Within RPBE, interstitial O in rock-salt TiN (Fm-3m) (in the lowest form on its migration path) (remark: not checked against measurements) is found to have a relaxation volume of 12.4 Å^3.
a substrate-free ZrO2 film 8 cation layers thick, cut parallel to the (011) plane of the monoclinic P21/c crystal (surface peroxide formed by adding 1 O to each face of the 38 Å² cell) was studied in r2SCAN on r2SCAN+rVV10 geometries (remark: not checked against measurements), where its E_surf (mean of both faces, relative to the crystal and free O2 at 0 K) equals 1.63 J/m², its formation energy relative to monoclinic P21/c bulk and gas-phase O2 at 0 K equals 482.2 meV per cation, its reaction energy per O added to the bare film as a peroxide from O2 (negative if favourable) equals 0.095 eV and its absolute vacuum-level difference between the two surfaces equals 0.01 eV.
An As(N) center in beta-silicon nitride (at the N site with 3 Si neighbors (average distance 1.74 Å), spin moment 1 μB in the -3 charge state and 0 μB in the -4 charge state) was studied in HISS (remark: it has rearranged away from the named sites; one charge is never the lowest (negative U); an unsure charge correction), where its configuration-coordinate difference ΔQ between the q = -3 and q = -4 equilibrium geometries equals 4.01 amu^½ Å and its maximum atomic displacement between charge states -3 and -4 equals 0.37 Å.
CHBrI → CHI + Br (gas phase) was studied in r2SCAN-D4//ωB97X-D3(BJ) (remark: not checked against measurements; a ground state's spin is unsure), where its D_0 equals 3.36 eV.
The reaction Ru(EtCp)(NC4H4) → C11H12NRu* + H* (by C-H scission; Ru(EtCp)(NC4H4) = (ethylcyclopentadienyl)(pyrrolyl)ruthenium) on clean Ru(0001) surface (1.01 nm² supercell, gas pressure 10 Pa) was studied in transition-state theory on optB88-vdW//r2SCAN+rVV10 (remark: r2SCAN+rVV10 missed its lab check on sticking probabilities; assumes that the H is carried off; crowded by its periodic images; the adsorbed molecule has a nearly broken bond; with estimated vibrations), where its log10 of the site-normalized net reaction rate in s⁻¹ at 150 °C, with competing channels neglected equals 3.5, its log10 of the site-normalized net reaction rate in s⁻¹ at 250 °C, with competing channels neglected equals 4.1, its log10 of the site-normalized net reaction rate in s⁻¹ at 350 °C, with competing channels neglected equals 4.1 and its log10 of the site-normalized net reaction rate in s⁻¹ at 450 °C, with competing channels neglected equals 4.1.
The reaction pyrrole → C4H4N* + H* (by C-H scission) on bare Mo(110) (1.12 nm² cell) was studied in r2SCAN+rVV10 (remark: this method missed its lab check on barriers), where its ΔE‡ (from the adsorbed state) equals 0.87 eV and its ETS relative to the separated reactants equals -1.63 eV.
WCl5 adsorbed on a full inhibitor layer of bis(dimethylamino)dimethylsilane (bound by SiMe2(NMe2)2 + H* → SiC4H12N* + C2H7N; 2.1 per nm²) on amorphous SiO2 surface bearing 4.1 OH groups per nm² (1.45 nm² supercell, gas pressure 10 Pa) was studied in transition-state theory on optB88-vdW//r2SCAN+rVV10 (remark: not checked against measurements; one patch of a glass that a learned potential made; the slab has a lower form; with estimated vibrations), where its log10 of the equilibrium fractional coverage by the intact molecule at 400 °C, ignoring reactions equals -5.5.
Si-rich a-SiN:H (13% H) containing one added Zn atom (q = 0, average of the lowest-energy sites of the cells) was studied in r²SCAN (remark: the glass is a bond-switching model), where its total magnetization equals 0 μB.
Within PW6B95-D3(BJ)//ωB97X-D3(BJ), the gas-phase pre-insertion complex of WOCl4 and SiCl2 leading to WO(SiCl3)Cl3 (S = 0) (remark: not checked against measurements) is found to have a relative enthalpy at 298 K (vs. separated reactants) of -40.7 kJ/mol.
the gas-phase dissociative electron attachment e⁻ + InMe(OMe) → In(OMe)⁻ + CH3 was studied in ωB97M-V//ωB97X-D3(BJ) (remark: not checked against measurements), where its thermochemical reaction threshold ΔE(0 K) equals 0.55 eV.
Within optB88-vdW//rev-vdW-DF2, the reaction Al(CH3)* → Al* + CH3* on Al-terminated Al3Ti(110) (remark: the same calculation in rev-vdW-DF2 missed its lab check) is found to have an energy barrier for the surface reaction from the adsorbed initial state of 1.08 eV.
Within ωB97X-D3(BJ), the reactant complex (RC) of the protolysis InCl3(g) + N2H4(g) → In(NH2NH)Cl2(g) + HCl(g) (S = 0) is found to have an interatomic distance R(In-Cl) for the bond cleaved during the reaction of 2.33 Å, an In-Cl MBO (bond broken on reaction) of 0.94, an interatomic distance R(H-N) for the bond cleaved during the reaction of 1.02 Å, a H-N MBO (bond broken on reaction) of 0.97, a distance between the In and N atoms that become bonded in the reaction of 2.28 Å and an In-N Mayer bond order (bond formed by the reaction) of 0.46.
An O atom (bonded to 1 In and 2 Ga; 3.96 Å from the defect) at an O vacancy holding one H (charge +1; as H on metal; the missing O was bonded to 3 Ga; nearest metals Ga at 1.7 Å, Ga at 1.9 Å, Ga at 2.0 Å, Zn at 3.5 Å and Zn at 3.5 Å) in amorphous In-Ga-Zn oxide (In:Ga:Zn = 1:3:2) was studied in r²SCAN (remark: not checked against measurements; a learned potential made the glass; without the cell's charged background, about 0.2 eV higher per unit of positive charge; with the core hole its sign may differ), where its initial-state ΔBE(O 1s) vs. the O mean in the defect-free film equals 0.34 eV and its ΔEB(O 1s, initial state) with respect to the same site in the defect-free cell equals 0.06 eV.
Within DD-PBE0 on HSE06 geometries, an O(P) center in 3C-gallium phosphide (q = 0, S = 1/2, approximately C_3v symmetry) is found to have a total spin population on the Ga atoms of 0.58 electrons, a total spin population on the O atoms of 0.10 electrons and a total spin population on the P atoms of 0.32 electrons.
Within r2SCAN-D4//ωB97X-D3(BJ), the gas-phase dissociative ionization e⁻ + WF4Cl → WF3Cl⁺ + F + 2 e⁻ (remark: not checked against measurements) is found to have a thermochemical reaction threshold ΔE(0 K) of 13.35 eV.
The reaction GeH4(g) → GeH3* + H* (dissociative adsorption; GeH3 goes to the Ge atom and H to the Sn atom) at the two atoms of one dimer (bare Ge and bare Sn) on hydrogen-passivated (2×1) reconstruction of the germanium (001) surface, outside the reaction site (surface cell area 2.56 nm²) was studied in HSE06-D3(BJ)//r2SCAN+rVV10 (remark: r2SCAN+rVV10 missed its lab check on barriers; other bonds change too; the product isn't quite the equation's), where its reverse activation barrier Ea(rev) equals 0.79 eV.